## AgMg2Sc2 in #139
DFT-r2SCAN results
shear modulus G: 31.5 GPa
tensile modulus: 79.7 GPa
Poisson's ratio (μ): 0.27
ρ_calc: 3.73 g/cm^3
bulk modulus: 56.7 GPa
universal elastic anisotropy index: 2.2

## Ga2Rb2P2S9 in #31
r²SCAN+rVV10 results
shear modulus G: 7.8 GPa
tensile modulus: 20.4 GPa
Poisson's ratio (μ): 0.32
ρ_calc: 2.72 g/cm^3
bulk modulus: 17.6 GPa
universal elastic anisotropy index: 3.4

## orthorhombic calcium bromide
r²SCAN+rVV10 results
shear modulus G: 11.7 GPa
tensile modulus: 30.5 GPa
Poisson's ratio (μ): 0.30
ρ_calc: 3.45 g/cm^3
bulk modulus: 25.5 GPa
universal elastic anisotropy index: 1.4
experiment: density = 3.3 g/cm³ (298 K)

## Ga2Te3 (gallium(III) telluride) in #44
r²SCAN+rVV10 results
shear modulus G: 19.0 GPa
tensile modulus: 47.1 GPa
Poisson's ratio (μ): 0.24
ρ_calc: 5.54 g/cm^3
bulk modulus: 29.7 GPa
universal elastic anisotropy index: 1.1
experiment: Ga2Te3 (α, F-43m): density = 5.57 g/cm³ (300 K)

## MgNi4Si6 in I-42m
DFT-r2SCAN results
shear modulus G: 22.0 GPa
tensile modulus: 62.7 GPa
Poisson's ratio (μ): 0.43
ρ_calc: 4.75 g/cm^3
bulk modulus: 143 GPa
universal elastic anisotropy index: 26

## Cu2Ni5Nb in #139
DFT-r2SCAN results
shear modulus G: 85.2 GPa
tensile modulus: 225 GPa
Poisson's ratio (μ): 0.32
ρ_calc: 9.28 g/cm^3
bulk modulus: 208 GPa
universal elastic anisotropy index: 0.83

## AlLa14Ca in #123
DFT-r2SCAN results
shear modulus G: 15.7 GPa
tensile modulus: 38.4 GPa
Poisson's ratio (μ): 0.22
ρ_calc: 5.79 g/cm^3
bulk modulus: 23.1 GPa
universal elastic anisotropy index: 1.1

## AgPd3La2As4 in #115
DFT-r2SCAN results
shear modulus G: 32.9 GPa
tensile modulus: 89.5 GPa
Poisson's ratio (μ): 0.36
ρ_calc: 8.27 g/cm^3
bulk modulus: 107 GPa
universal elastic anisotropy index: 0.23

## Mo4Y2O15 in #14
DFT-r2SCAN results
shear modulus G: 28.4 GPa
tensile modulus: 70.9 GPa
Poisson's ratio (μ): 0.25
ρ_calc: 3.98 g/cm^3
bulk modulus: 43.4 GPa
universal elastic anisotropy index: 0.69

## TiHf2Ba3O9 in #164
DFT-r2SCAN results
shear modulus G: 110 GPa
tensile modulus: 273 GPa
Poisson's ratio (μ): 0.24
ρ_calc: 7.64 g/cm^3
bulk modulus: 174 GPa
universal elastic anisotropy index: 0.01

## CoFeSe2 in P-4m2
r²SCAN+rVV10 results
shear modulus G: 20.1 GPa
tensile modulus: 49.1 GPa
Poisson's ratio (μ): 0.22
ρ_calc: 5.59 g/cm^3
bulk modulus: 26.3 GPa
universal elastic anisotropy index: 1.3

## LaYRhPd in Amm2
DFT-r2SCAN results
shear modulus G: 23.7 GPa
tensile modulus: 65.0 GPa
Poisson's ratio (μ): 0.37
ρ_calc: 7.88 g/cm^3
bulk modulus: 82.1 GPa
universal elastic anisotropy index: 2.0

## Mg5Ga4Al in P4/mmm
DFT-r2SCAN results
shear modulus G: 30.5 GPa
tensile modulus: 77.6 GPa
Poisson's ratio (μ): 0.27
ρ_calc: 3.84 g/cm^3
bulk modulus: 56.4 GPa
universal elastic anisotropy index: 0.11

## BiZnFeO5 in P21/c
r²SCAN+U results
shear modulus G: 35.5 GPa
tensile modulus: 95.8 GPa
Poisson's ratio (μ): 0.35
ρ_calc: 6.17 g/cm^3
bulk modulus: 103 GPa
universal elastic anisotropy index: 0.93

## Tl6UO6 in R-3
DFT-r2SCAN results
shear modulus G: 12.5 GPa
tensile modulus: 32.4 GPa
Poisson's ratio (μ): 0.30
ρ_calc: 9.64 g/cm^3
bulk modulus: 27.1 GPa
universal elastic anisotropy index: 0.21

## AuAsTe2 in #3
r²SCAN+rVV10 results
shear modulus G: 8.3 GPa
tensile modulus: 22.6 GPa
Poisson's ratio (μ): 0.36
ρ_calc: 7.27 g/cm^3
bulk modulus: 24.7 GPa
universal elastic anisotropy index: 6.2